Relaxed structures from a DFT study of the reaction OH* + NH3 → NH2* + H2O (surface group's replacement) on hydroxylated rutile SnO2(110), with 4.7 terminal OH and 4.7 bridging OH per nm²

They can include metastable forms and reference structures, such as a clean host or a free molecule. Learned potentials proposed many of the starting structures, and made any amorphous part.

A slab (H27NO108Sn48), relaxed in r2SCAN+rVV10 with the first 90 atoms held:
184
Lattice="11.7086 0 0 4.0184 10.9974 0 0 0 30" pbc="T T F"
H 0.828 0.143 6.003
H 3.453 1.976 6.006
H 6.062 3.806 6
H 8.692 5.643 6.003
H 11.317 7.475 6.007
H 13.927 9.304 6.001
O 2.922 1.295 6.444
O 5.537 3.125 6.444
O 8.164 4.962 6.444
O 10.786 6.794 6.445
O 13.402 8.622 6.445
O 4.319 10.459 6.444
H 6.565 1.755 6.693
H 9.187 3.588 6.692
H 11.807 5.422 6.694
H 2.718 7.256 6.695
H 5.341 9.089 6.694
H 7.963 10.921 6.693
O 7.095 1.01 7.107
O 9.716 2.843 7.107
O 12.337 4.676 7.109
O 3.249 6.51 7.108
O 5.871 8.343 7.108
O 8.492 10.176 7.108
O 9.669 0.12 8.24
O 12.29 1.953 8.241
O 3.202 3.786 8.242
O 5.824 5.619 8.24
O 8.445 7.452 8.241
O 11.066 9.284 8.242
Sn 2.659 1.777 8.392
Sn 5.279 3.61 8.392
Sn 7.901 5.443 8.391
Sn 10.522 7.275 8.392
Sn 13.143 9.109 8.392
Sn 4.056 10.942 8.392
Sn 8.5 1.793 8.464
Sn 11.122 3.626 8.466
Sn 2.034 5.459 8.466
Sn 4.655 7.292 8.465
Sn 7.277 9.125 8.466
Sn 9.898 10.958 8.466
O 4.719 1.633 8.638
O 7.339 3.466 8.635
O 9.961 5.299 8.638
O 12.582 7.132 8.639
O 3.494 8.965 8.635
O 6.116 10.798 8.637
O 7.262 0.776 9.745
O 9.883 2.609 9.745
O 12.504 4.442 9.746
O 3.417 6.274 9.745
O 6.038 8.107 9.745
O 8.659 9.94 9.746
O 11.658 0.071 10.449
O 2.571 1.904 10.45
O 5.192 3.738 10.449
O 7.813 5.571 10.449
O 10.434 7.403 10.45
O 13.055 9.236 10.45
Sn 1.314 0.911 11.747
O 5.114 1.058 11.712
Sn 3.936 2.744 11.747
O 7.735 2.891 11.712
Sn 6.556 4.577 11.747
O 10.356 4.724 11.713
Sn 9.178 6.41 11.747
O 12.977 6.557 11.713
Sn 11.799 8.243 11.747
O 3.89 8.39 11.713
Sn 14.42 10.076 11.748
O 6.511 10.223 11.714
Sn 7.173 0.905 11.802
Sn 9.794 2.737 11.802
Sn 12.415 4.57 11.802
Sn 3.328 6.403 11.802
Sn 5.949 8.236 11.802
Sn 8.57 10.069 11.803
O 9.226 0.759 11.857
O 11.847 2.592 11.857
O 2.76 4.425 11.857
O 5.381 6.258 11.858
O 8.002 8.091 11.858
O 10.623 9.924 11.857
O 2.657 1.782 13.054
O 5.278 3.615 13.054
O 7.899 5.448 13.054
O 10.52 7.281 13.055
O 13.141 9.114 13.055
O 4.054 10.947 13.054
O 7.121 0.974 13.848
O 9.744 2.811 13.847
O 12.362 4.642 13.847
O 3.278 6.477 13.847
O 5.9 8.309 13.849
O 8.521 10.14 13.851
O 9.645 0.165 15.045
O 12.262 1.998 15.041
O 3.173 3.83 15.043
O 5.796 5.666 15.043
O 8.418 7.495 15.046
O 11.037 9.329 15.048
Sn 11.696 0.02 15.102
Sn 8.466 1.846 15.149
Sn 2.606 1.852 15.102
Sn 5.227 3.686 15.099
Sn 7.849 5.518 15.099
Sn 13.707 5.511 15.149
Sn 10.47 7.351 15.099
Sn 13.091 9.186 15.099
Sn 5.842 0.013 15.164
O 4.665 1.7 15.185
O 7.287 3.533 15.19
Sn 11.087 3.679 15.155
O 9.908 5.364 15.192
O 12.529 7.198 15.191
Sn 4.622 7.347 15.156
O 3.443 9.031 15.19
Sn 7.244 9.178 15.157
O 6.063 10.863 15.195
O 7.222 0.848 16.447
O 3.361 6.348 16.445
O 9.833 2.682 16.451
O 12.452 4.519 16.452
O 5.987 8.187 16.458
O 8.602 10.01 16.462
O 11.613 0.149 17.163
O 2.51 1.978 17.159
O 5.135 3.822 17.15
O 7.759 5.65 17.156
O 10.383 7.474 17.158
O 13.006 9.308 17.154
O 5.068 1.134 18.191
O 3.83 8.451 18.248
O 7.689 2.96 18.26
O 10.303 4.787 18.267
O 12.924 6.62 18.277
O 6.459 10.279 18.311
Sn 3.905 2.79 18.431
Sn 6.52 4.625 18.432
Sn 9.14 6.461 18.43
Sn 11.764 8.295 18.434
Sn 14.385 10.127 18.431
Sn 1.285 0.96 18.452
Sn 7.118 0.981 18.501
Sn 9.744 2.809 18.507
Sn 12.365 4.64 18.509
Sn 3.277 6.473 18.495
Sn 5.895 8.305 18.517
Sn 8.524 10.158 18.528
O 5.35 6.294 18.642
O 10.606 9.965 18.639
O 9.198 0.804 18.667
O 11.82 2.633 18.67
O 2.732 4.467 18.662
O 7.975 8.138 18.696
O 2.701 1.738 19.796
O 5.311 3.573 19.788
O 7.927 5.415 19.798
O 10.545 7.237 19.805
O 13.168 9.077 19.794
O 4.077 10.902 19.802
H 3.246 0.997 20.217
H 5.848 2.816 20.188
H 8.456 4.664 20.203
H 11.084 6.482 20.197
H 13.698 8.335 20.205
H 4.592 10.154 20.22
O 6.805 1.445 20.442
O 8.381 10.759 20.435
O 9.484 3.297 20.458
O 12.092 5.12 20.459
O 3.045 6.965 20.452
O 5.522 8.664 20.476
H 6.15 0.806 20.779
H 4.844 8.028 20.761
H 8.968 2.612 20.907
H 11.551 4.439 20.884
H 2.552 6.275 20.917
H 8.287 9.99 21.079
H 8.816 7.858 21.616
H 7.221 8.265 21.644
N 8.15 8.542 21.957
H 8.17 8.521 22.968

A slab (H27NO108Sn48), relaxed in r2SCAN+rVV10 with the first 90 atoms held:
184
Lattice="11.7086 0 0 4.0184 10.9974 0 0 0 30" pbc="T T F"
H 0.828 0.143 6.003
H 3.453 1.976 6.006
H 6.062 3.806 6
H 8.692 5.643 6.003
H 11.317 7.475 6.007
H 13.927 9.304 6.001
O 2.922 1.295 6.444
O 5.537 3.125 6.444
O 8.164 4.962 6.444
O 10.786 6.794 6.445
O 13.402 8.622 6.445
O 4.319 10.459 6.444
H 6.565 1.755 6.693
H 9.187 3.588 6.692
H 11.807 5.422 6.694
H 2.718 7.256 6.695
H 5.341 9.089 6.694
H 7.963 10.921 6.693
O 7.095 1.01 7.107
O 9.716 2.843 7.107
O 12.337 4.676 7.109
O 3.249 6.51 7.108
O 5.871 8.343 7.108
O 8.492 10.176 7.108
O 9.669 0.12 8.24
O 12.29 1.953 8.241
O 3.202 3.786 8.242
O 5.824 5.619 8.24
O 8.445 7.452 8.241
O 11.066 9.284 8.242
Sn 2.659 1.777 8.392
Sn 5.279 3.61 8.392
Sn 7.901 5.443 8.391
Sn 10.522 7.275 8.392
Sn 13.143 9.109 8.392
Sn 4.056 10.942 8.392
Sn 8.5 1.793 8.464
Sn 11.122 3.626 8.466
Sn 2.034 5.459 8.466
Sn 4.655 7.292 8.465
Sn 7.277 9.125 8.466
Sn 9.898 10.958 8.466
O 4.719 1.633 8.638
O 7.339 3.466 8.635
O 9.961 5.299 8.638
O 12.582 7.132 8.639
O 3.494 8.965 8.635
O 6.116 10.798 8.637
O 7.262 0.776 9.745
O 9.883 2.609 9.745
O 12.504 4.442 9.746
O 3.417 6.274 9.745
O 6.038 8.107 9.745
O 8.659 9.94 9.746
O 11.658 0.071 10.449
O 2.571 1.904 10.45
O 5.192 3.738 10.449
O 7.813 5.571 10.449
O 10.434 7.403 10.45
O 13.055 9.236 10.45
Sn 1.314 0.911 11.747
O 5.114 1.058 11.712
Sn 3.936 2.744 11.747
O 7.735 2.891 11.712
Sn 6.556 4.577 11.747
O 10.356 4.724 11.713
Sn 9.178 6.41 11.747
O 12.977 6.557 11.713
Sn 11.799 8.243 11.747
O 3.89 8.39 11.713
Sn 14.42 10.076 11.748
O 6.511 10.223 11.714
Sn 7.173 0.905 11.802
Sn 9.794 2.737 11.802
Sn 12.415 4.57 11.802
Sn 3.328 6.403 11.802
Sn 5.949 8.236 11.802
Sn 8.57 10.069 11.803
O 9.226 0.759 11.857
O 11.847 2.592 11.857
O 2.76 4.425 11.857
O 5.381 6.258 11.858
O 8.002 8.091 11.858
O 10.623 9.924 11.857
O 2.657 1.782 13.054
O 5.278 3.615 13.054
O 7.899 5.448 13.054
O 10.52 7.281 13.055
O 13.141 9.114 13.055
O 4.054 10.947 13.054
O 7.123 0.978 13.847
O 9.741 2.81 13.847
O 12.366 4.643 13.847
O 3.279 6.476 13.849
O 8.518 10.138 13.848
O 5.9 8.307 13.851
O 9.641 0.165 15.041
O 12.26 1.997 15.043
O 3.175 3.833 15.042
O 5.797 5.662 15.045
O 8.416 7.496 15.048
O 11.042 9.329 15.044
Sn 5.845 0.013 15.149
Sn 11.694 0.019 15.102
Sn 2.606 1.853 15.099
Sn 5.228 3.685 15.098
Sn 11.086 3.678 15.149
Sn 7.849 5.518 15.099
Sn 10.47 7.352 15.099
Sn 13.094 9.185 15.102
O 4.666 1.699 15.19
Sn 8.466 1.846 15.155
O 7.287 3.531 15.192
O 9.908 5.365 15.191
Sn 13.71 5.514 15.155
O 12.531 7.198 15.19
Sn 4.623 7.345 15.157
O 3.442 9.03 15.194
Sn 7.239 9.177 15.164
O 6.062 10.864 15.184
O 12.448 4.515 16.445
O 8.62 10.012 16.447
O 7.212 0.849 16.451
O 9.831 2.686 16.453
O 3.367 6.353 16.457
O 5.981 8.176 16.462
O 11.598 0.146 17.159
O 2.514 1.988 17.15
O 5.138 3.816 17.156
O 7.763 5.64 17.158
O 10.385 7.475 17.154
O 13.011 9.313 17.163
O 12.918 6.618 18.248
O 6.465 10.298 18.19
O 5.068 1.126 18.26
O 7.683 2.954 18.267
O 10.303 4.787 18.277
O 3.839 8.446 18.31
Sn 1.284 0.957 18.431
Sn 3.899 2.792 18.432
Sn 6.519 4.628 18.43
Sn 9.143 6.462 18.434
Sn 11.764 8.294 18.431
Sn 7.123 0.976 18.507
Sn 9.744 2.807 18.51
Sn 12.365 4.64 18.496
Sn 3.274 6.472 18.516
Sn 5.903 8.325 18.528
Sn 8.516 10.145 18.501
Sn 14.391 10.124 18.452
O 2.73 4.461 18.643
O 7.985 8.131 18.64
O 9.199 0.8 18.672
O 11.82 2.634 18.663
O 5.354 6.305 18.693
O 10.595 9.968 18.668
O 2.691 1.739 19.788
O 5.307 3.581 19.797
O 7.924 5.404 19.805
O 10.548 7.244 19.794
O 13.166 9.068 19.803
O 4.099 10.902 19.796
H 3.227 0.981 20.187
H 5.836 2.829 20.202
H 8.463 4.648 20.196
H 11.078 6.501 20.205
H 13.683 8.318 20.219
H 4.644 10.161 20.217
O 5.759 8.925 20.434
O 8.2 10.609 20.442
O 6.861 1.465 20.458
O 9.47 3.289 20.459
O 12.134 5.133 20.452
O 2.905 6.833 20.475
H 13.937 6.196 20.762
H 7.545 9.97 20.778
H 6.345 0.78 20.907
H 8.931 2.607 20.886
H 11.64 4.444 20.918
H 5.669 8.155 21.078
H 6.209 6.026 21.634
H 4.611 6.426 21.633
N 5.534 6.71 21.956
H 5.536 6.699 22.967

A slab (H27NO108Sn48), relaxed in r2SCAN+rVV10 with the first 90 atoms held:
184
Lattice="11.7086 0 0 4.0184 10.9974 0 0 0 30" pbc="T T F"
H 0.828 0.143 6.003
H 3.453 1.976 6.006
H 6.062 3.806 6
H 8.692 5.643 6.003
H 11.317 7.475 6.007
H 13.927 9.304 6.001
O 2.922 1.295 6.444
O 5.537 3.125 6.444
O 8.164 4.962 6.444
O 10.786 6.794 6.445
O 13.402 8.622 6.445
O 4.319 10.459 6.444
H 6.565 1.755 6.693
H 9.187 3.588 6.692
H 11.807 5.422 6.694
H 2.718 7.256 6.695
H 5.341 9.089 6.694
H 7.963 10.921 6.693
O 7.095 1.01 7.107
O 9.716 2.843 7.107
O 12.337 4.676 7.109
O 3.249 6.51 7.108
O 5.871 8.343 7.108
O 8.492 10.176 7.108
O 9.669 0.12 8.24
O 12.29 1.953 8.241
O 3.202 3.786 8.242
O 5.824 5.619 8.24
O 8.445 7.452 8.241
O 11.066 9.284 8.242
Sn 2.659 1.777 8.392
Sn 5.279 3.61 8.392
Sn 7.901 5.443 8.391
Sn 10.522 7.275 8.392
Sn 13.143 9.109 8.392
Sn 4.056 10.942 8.392
Sn 8.5 1.793 8.464
Sn 11.122 3.626 8.466
Sn 2.034 5.459 8.466
Sn 4.655 7.292 8.465
Sn 7.277 9.125 8.466
Sn 9.898 10.958 8.466
O 4.719 1.633 8.638
O 7.339 3.466 8.635
O 9.961 5.299 8.638
O 12.582 7.132 8.639
O 3.494 8.965 8.635
O 6.116 10.798 8.637
O 7.262 0.776 9.745
O 9.883 2.609 9.745
O 12.504 4.442 9.746
O 3.417 6.274 9.745
O 6.038 8.107 9.745
O 8.659 9.94 9.746
O 11.658 0.071 10.449
O 2.571 1.904 10.45
O 5.192 3.738 10.449
O 7.813 5.571 10.449
O 10.434 7.403 10.45
O 13.055 9.236 10.45
Sn 1.314 0.911 11.747
O 5.114 1.058 11.712
Sn 3.936 2.744 11.747
O 7.735 2.891 11.712
Sn 6.556 4.577 11.747
O 10.356 4.724 11.713
Sn 9.178 6.41 11.747
O 12.977 6.557 11.713
Sn 11.799 8.243 11.747
O 3.89 8.39 11.713
Sn 14.42 10.076 11.748
O 6.511 10.223 11.714
Sn 7.173 0.905 11.802
Sn 9.794 2.737 11.802
Sn 12.415 4.57 11.802
Sn 3.328 6.403 11.802
Sn 5.949 8.236 11.802
Sn 8.57 10.069 11.803
O 9.226 0.759 11.857
O 11.847 2.592 11.857
O 2.76 4.425 11.857
O 5.381 6.258 11.858
O 8.002 8.091 11.858
O 10.623 9.924 11.857
O 2.657 1.782 13.054
O 5.278 3.615 13.054
O 7.899 5.448 13.054
O 10.52 7.281 13.055
O 13.141 9.114 13.055
O 4.054 10.947 13.054
O 7.122 0.977 13.847
O 9.742 2.811 13.846
O 12.366 4.644 13.847
O 8.519 10.14 13.848
O 3.279 6.475 13.85
O 5.898 8.306 13.85
O 9.643 0.166 15.041
O 12.26 1.997 15.043
O 3.175 3.832 15.047
O 5.797 5.663 15.047
O 8.416 7.495 15.049
O 11.041 9.331 15.048
Sn 11.695 0.019 15.103
Sn 2.605 1.854 15.1
Sn 5.228 3.685 15.099
Sn 11.086 3.679 15.149
Sn 7.848 5.518 15.098
Sn 10.47 7.353 15.097
Sn 13.095 9.185 15.101
Sn 5.845 0.014 15.154
O 4.665 1.698 15.19
Sn 8.467 1.846 15.152
O 7.288 3.532 15.19
O 9.908 5.366 15.194
Sn 13.709 5.515 15.159
O 12.528 7.199 15.19
Sn 4.62 7.344 15.163
O 3.444 9.031 15.191
Sn 7.239 9.177 15.156
O 6.063 10.865 15.192
O 7.214 0.854 16.45
O 12.451 4.509 16.445
O 8.614 10.007 16.447
O 9.831 2.685 16.451
O 3.362 6.356 16.462
O 5.986 8.184 16.46
O 11.604 0.141 17.162
O 2.511 1.985 17.156
O 5.141 3.814 17.153
O 7.757 5.645 17.157
O 10.379 7.482 17.155
O 13.016 9.314 17.156
O 5.063 1.129 18.231
O 12.91 6.614 18.233
O 6.476 10.296 18.24
O 7.685 2.962 18.273
O 10.302 4.788 18.266
O 3.841 8.454 18.292
Sn 1.282 0.956 18.438
Sn 3.9 2.794 18.429
Sn 6.515 4.632 18.437
Sn 9.143 6.461 18.42
Sn 11.772 8.294 18.425
Sn 7.121 0.981 18.506
Sn 9.744 2.809 18.508
Sn 12.366 4.639 18.496
Sn 3.272 6.478 18.53
Sn 5.894 8.314 18.522
Sn 14.387 10.125 18.455
Sn 8.525 10.151 18.5
O 10.605 9.964 18.637
O 9.197 0.805 18.673
O 11.819 2.634 18.664
O 2.728 4.462 18.653
O 5.35 6.3 18.656
O 7.98 8.134 18.684
O 2.689 1.74 19.796
O 5.305 3.575 19.792
O 7.929 5.422 19.805
O 10.543 7.242 19.805
O 13.165 9.063 19.796
O 4.091 10.907 19.801
H 3.211 1.006 20.227
H 5.837 2.825 20.196
H 8.462 4.666 20.2
H 11.082 6.486 20.192
H 13.69 8.298 20.204
H 4.621 10.159 20.223
O 12.093 5.126 20.448
O 5.55 8.769 20.446
O 8.357 10.663 20.446
O 6.823 1.437 20.453
O 9.484 3.305 20.459
O 2.88 6.904 20.457
H 6.205 0.782 20.816
H 2.278 6.23 20.808
H 8.966 2.62 20.905
H 11.566 4.439 20.882
H 6.367 8.804 20.967
H 8.17 9.881 21.005
H 9.109 7.977 21.494
H 7.668 7.268 21.687
N 8.176 8.129 21.872
H 8.269 8.207 22.879

A slab (H27NO108Sn48), relaxed in r2SCAN+rVV10 with the first 90 atoms held:
184
Lattice="11.7086 0 0 4.0184 10.9974 0 0 0 30" pbc="T T F"
H 0.828 0.143 6.003
H 3.453 1.976 6.006
H 6.062 3.806 6
H 8.692 5.643 6.003
H 11.317 7.475 6.007
H 13.927 9.304 6.001
O 2.922 1.295 6.444
O 5.537 3.125 6.444
O 8.164 4.962 6.444
O 10.786 6.794 6.445
O 13.402 8.622 6.445
O 4.319 10.459 6.444
H 6.565 1.755 6.693
H 9.187 3.588 6.692
H 11.807 5.422 6.694
H 2.718 7.256 6.695
H 5.341 9.089 6.694
H 7.963 10.921 6.693
O 7.095 1.01 7.107
O 9.716 2.843 7.107
O 12.337 4.676 7.109
O 3.249 6.51 7.108
O 5.871 8.343 7.108
O 8.492 10.176 7.108
O 9.669 0.12 8.24
O 12.29 1.953 8.241
O 3.202 3.786 8.242
O 5.824 5.618 8.24
O 8.445 7.452 8.241
O 11.066 9.284 8.242
Sn 2.659 1.777 8.392
Sn 5.279 3.61 8.392
Sn 7.901 5.443 8.391
Sn 10.522 7.275 8.392
Sn 13.143 9.109 8.392
Sn 4.056 10.942 8.392
Sn 8.5 1.793 8.464
Sn 11.122 3.626 8.466
Sn 2.034 5.459 8.466
Sn 4.655 7.292 8.465
Sn 7.277 9.125 8.466
Sn 9.898 10.958 8.466
O 4.719 1.633 8.638
O 7.339 3.466 8.635
O 9.961 5.299 8.638
O 12.582 7.132 8.638
O 3.494 8.965 8.635
O 6.116 10.798 8.637
O 7.262 0.776 9.745
O 9.883 2.609 9.745
O 12.504 4.442 9.746
O 3.417 6.274 9.746
O 6.038 8.107 9.745
O 8.659 9.94 9.746
O 11.658 0.071 10.449
O 2.571 1.904 10.45
O 5.192 3.738 10.449
O 7.813 5.57 10.449
O 10.434 7.403 10.45
O 13.056 9.236 10.45
Sn 1.314 0.911 11.747
O 5.114 1.058 11.712
Sn 3.936 2.744 11.747
O 7.735 2.891 11.712
Sn 6.556 4.577 11.747
O 10.356 4.724 11.713
Sn 9.178 6.41 11.747
O 12.977 6.557 11.713
Sn 11.799 8.243 11.747
O 3.89 8.39 11.713
Sn 14.42 10.076 11.748
O 6.511 10.223 11.714
Sn 7.173 0.904 11.802
Sn 9.794 2.737 11.802
Sn 12.415 4.57 11.802
Sn 3.328 6.403 11.802
Sn 5.949 8.236 11.802
Sn 8.57 10.069 11.802
O 9.226 0.759 11.857
O 11.847 2.592 11.857
O 2.76 4.425 11.858
O 5.381 6.258 11.858
O 8.002 8.091 11.858
O 10.623 9.924 11.857
O 2.657 1.782 13.054
O 5.278 3.615 13.054
O 7.899 5.448 13.054
O 10.52 7.28 13.054
O 13.141 9.114 13.054
O 4.054 10.947 13.054
O 7.121 0.973 13.847
O 9.744 2.81 13.846
O 12.363 4.642 13.846
O 3.279 6.476 13.846
O 5.901 8.308 13.849
O 8.522 10.14 13.85
O 9.645 0.165 15.044
O 12.263 1.998 15.041
O 3.174 3.83 15.042
O 5.797 5.665 15.042
O 8.419 7.495 15.045
O 11.038 9.328 15.047
Sn 11.697 0.02 15.102
Sn 8.467 1.845 15.149
Sn 2.607 1.852 15.101
Sn 5.228 3.686 15.098
Sn 7.849 5.518 15.098
Sn 13.707 5.511 15.148
Sn 10.471 7.351 15.099
Sn 13.092 9.185 15.099
Sn 5.842 0.012 15.164
O 4.666 1.699 15.184
O 7.288 3.532 15.189
Sn 11.087 3.678 15.155
O 9.909 5.363 15.191
O 12.53 7.197 15.19
Sn 4.622 7.346 15.155
O 3.443 9.031 15.189
Sn 7.244 9.177 15.157
O 6.064 10.862 15.194
O 7.223 0.847 16.446
O 3.362 6.348 16.444
O 9.834 2.681 16.45
O 12.452 4.519 16.452
O 5.988 8.186 16.457
O 8.602 10.009 16.462
O 5.136 3.82 17.149
O 11.614 0.148 17.162
O 2.511 1.977 17.158
O 7.76 5.648 17.155
O 10.384 7.472 17.158
O 13.006 9.307 17.153
O 5.068 1.133 18.191
O 3.831 8.45 18.246
O 7.689 2.959 18.26
O 10.304 4.787 18.266
O 12.925 6.62 18.276
O 6.46 10.278 18.311
Sn 3.906 2.789 18.43
Sn 6.521 4.624 18.432
Sn 9.141 6.461 18.43
Sn 11.765 8.294 18.433
Sn 14.386 10.126 18.43
Sn 1.285 0.959 18.451
Sn 7.119 0.98 18.501
Sn 9.745 2.809 18.507
Sn 12.366 4.639 18.509
Sn 3.278 6.472 18.495
Sn 5.896 8.304 18.516
Sn 8.525 10.157 18.528
O 5.351 6.293 18.642
O 10.607 9.963 18.639
O 9.198 0.803 18.667
O 11.821 2.632 18.67
O 2.733 4.467 18.662
O 7.975 8.137 18.696
O 2.702 1.737 19.795
O 5.312 3.571 19.787
O 7.928 5.413 19.797
O 10.547 7.236 19.804
O 13.169 9.076 19.793
O 4.078 10.901 19.801
H 3.247 0.996 20.217
H 5.849 2.814 20.187
H 8.458 4.662 20.202
H 11.086 6.481 20.196
H 13.7 8.334 20.204
H 4.594 10.152 20.219
O 6.804 1.445 20.441
O 8.382 10.757 20.435
O 9.485 3.297 20.457
O 12.093 5.121 20.458
O 3.047 6.966 20.451
O 5.522 8.665 20.474
H 6.15 0.806 20.779
H 4.843 8.029 20.76
H 8.971 2.613 20.908
H 11.554 4.44 20.885
H 2.552 6.279 20.918
H 8.287 9.988 21.08
H 8.803 7.852 21.627
H 7.212 8.271 21.646
N 8.141 8.543 21.961
H 8.156 8.526 22.973

A slab (H25NO107Sn48), relaxed in r2SCAN+rVV10 with the first 90 atoms held:
181
Lattice="11.7086 0 0 4.0184 10.9974 0 0 0 30" pbc="T T F"
H 0.828 0.143 6.003
H 3.453 1.976 6.006
H 6.062 3.806 6
H 8.692 5.643 6.003
H 11.317 7.475 6.007
H 13.927 9.304 6.001
O 2.922 1.295 6.444
O 5.537 3.125 6.444
O 8.164 4.962 6.444
O 10.786 6.794 6.445
O 13.402 8.622 6.445
O 4.319 10.459 6.444
H 6.565 1.755 6.693
H 9.187 3.588 6.692
H 11.807 5.422 6.694
H 2.718 7.256 6.695
H 5.341 9.089 6.694
H 7.963 10.921 6.693
O 7.095 1.01 7.107
O 9.716 2.843 7.107
O 12.337 4.676 7.109
O 3.249 6.51 7.108
O 5.871 8.343 7.108
O 8.492 10.176 7.108
O 9.669 0.12 8.24
O 12.29 1.953 8.241
O 3.202 3.786 8.242
O 5.824 5.618 8.24
O 8.445 7.452 8.241
O 11.066 9.284 8.242
Sn 2.659 1.777 8.392
Sn 5.279 3.61 8.392
Sn 7.901 5.443 8.391
Sn 10.522 7.275 8.392
Sn 13.143 9.109 8.392
Sn 4.056 10.942 8.392
Sn 8.5 1.793 8.464
Sn 11.122 3.626 8.466
Sn 2.034 5.459 8.466
Sn 4.655 7.292 8.465
Sn 7.277 9.125 8.466
Sn 9.898 10.958 8.466
O 4.719 1.633 8.638
O 7.339 3.466 8.635
O 9.961 5.299 8.638
O 12.582 7.132 8.638
O 3.494 8.965 8.635
O 6.116 10.798 8.637
O 7.262 0.776 9.745
O 9.883 2.609 9.745
O 12.504 4.442 9.746
O 3.417 6.274 9.746
O 6.038 8.107 9.745
O 8.659 9.94 9.746
O 11.658 0.071 10.449
O 2.571 1.904 10.45
O 5.192 3.738 10.449
O 7.813 5.57 10.449
O 10.434 7.403 10.45
O 13.056 9.236 10.45
Sn 1.314 0.911 11.747
O 5.114 1.058 11.712
Sn 3.936 2.744 11.747
O 7.735 2.891 11.712
Sn 6.556 4.577 11.747
O 10.356 4.724 11.713
Sn 9.178 6.41 11.747
O 12.977 6.557 11.713
Sn 11.799 8.243 11.747
O 3.89 8.39 11.713
Sn 14.42 10.076 11.748
O 6.511 10.223 11.714
Sn 7.173 0.904 11.802
Sn 9.794 2.737 11.802
Sn 12.415 4.57 11.802
Sn 3.328 6.403 11.802
Sn 5.949 8.236 11.802
Sn 8.57 10.069 11.802
O 9.226 0.759 11.857
O 11.847 2.592 11.857
O 2.76 4.425 11.858
O 5.381 6.258 11.858
O 8.002 8.091 11.858
O 10.623 9.924 11.857
O 2.657 1.782 13.054
O 5.278 3.615 13.054
O 7.899 5.448 13.054
O 10.52 7.28 13.054
O 13.141 9.114 13.054
O 4.054 10.947 13.054
O 7.118 0.979 13.848
O 9.741 2.813 13.847
O 12.363 4.647 13.847
O 3.277 6.462 13.845
O 5.904 8.3 13.842
O 8.532 10.138 13.845
O 9.638 0.167 15.032
O 12.264 2.001 15.033
O 5.796 5.662 15.047
O 8.42 7.497 15.046
Sn 11.695 0.019 15.099
Sn 2.6 1.846 15.115
Sn 5.226 3.682 15.098
O 3.171 3.824 15.063
Sn 7.851 5.516 15.097
Sn 4.617 7.341 15.138
Sn 10.475 7.352 15.099
Sn 7.248 9.179 15.136
Sn 13.1 9.188 15.112
O 11.045 9.332 15.06
Sn 5.846 0.014 15.156
O 4.66 1.695 15.2
Sn 8.467 1.845 15.154
O 7.285 3.531 15.189
Sn 11.088 3.678 15.154
O 9.91 5.367 15.192
Sn 13.706 5.511 15.155
O 12.534 7.201 15.197
O 3.446 9.023 15.168
O 6.071 10.857 15.174
O 3.368 6.354 16.45
O 5.985 8.191 16.431
O 7.199 0.859 16.452
O 9.828 2.688 16.451
O 12.449 4.526 16.45
O 8.603 10.011 16.454
O 11.621 0.125 17.125
O 2.499 1.934 17.188
O 5.138 3.8 17.154
O 7.761 5.646 17.151
O 10.39 7.484 17.158
O 13.051 9.318 17.178
O 5.05 1.108 18.292
O 7.683 2.961 18.266
O 10.303 4.79 18.267
O 12.936 6.62 18.274
O 3.861 8.436 18.313
Sn 3.888 2.783 18.424
Sn 6.524 4.621 18.428
Sn 9.152 6.452 18.427
Sn 11.789 8.301 18.423
O 6.486 10.268 18.351
Sn 1.232 0.93 18.5
Sn 7.119 0.985 18.506
Sn 9.75 2.803 18.512
Sn 12.364 4.645 18.507
Sn 3.284 6.466 18.506
Sn 5.905 8.299 18.459
Sn 8.532 10.122 18.51
Sn 14.427 10.158 18.5
O 11.819 2.661 18.648
O 9.172 0.814 18.652
O 2.734 4.463 18.651
O 5.368 6.296 18.655
O 7.968 8.107 18.668
O 10.609 9.966 18.665
O 2.674 1.778 19.826
O 5.296 3.579 19.786
O 7.927 5.413 19.797
O 10.55 7.259 19.792
O 13.163 9.069 19.815
O 4.071 10.922 19.769
H 5.835 2.838 20.195
H 8.458 4.661 20.202
H 11.082 6.513 20.203
H 13.686 8.33 20.229
H 3.158 1.101 20.337
O 6.852 1.475 20.461
O 9.482 3.305 20.459
O 12.106 5.135 20.459
O 3.049 6.903 20.475
O 8.32 10.422 20.508
N 5.567 8.623 20.603
H 5.029 9.508 20.595
H 6.272 0.822 20.874
H 8.97 2.616 20.905
H 11.569 4.454 20.89
H 2.496 6.225 20.89
H 4.979 7.882 20.989
H 8.906 9.846 21.01
H 6.423 8.749 21.134
